In2Li2STe3 [C2], Bi_Te (site 1 of 2), site fraction 1/12
functional: optB88-vdW
remark: doubtful
calculated widest gap in the density of states around EF: 0.686 eV

TaCaNO2 [I4/mcm]
functional: PBEsol
calculated VBM–CBM gap: 1.13 eV
experiment: TaCaNO2 (perovskite, Pnma): optical gap = 2.4 eV (powder, from absorption onset wavelength, diffuse reflectance)

ilmenite NiTiO3 [R-3], Mn substituting for Ti, 7.14% Mn
functional: HSE06
remark: not the ground state
calculated widest gap in the density of states around EF: 3.633 eV
calculated HOMO-LUMO energy gap ΔEHL: 3.633 eV
total magnetic moment per cell: 31 μ_B
maximum spin magnetic moment on a single atom: 2.789 μ_B

Hf2CSe [R3m], Mo_Hf (site 1 of 2), site fraction 1/14
functional: SevenNet-0 (machine-learned potential)
substitution energy E_sub: 2.03 eV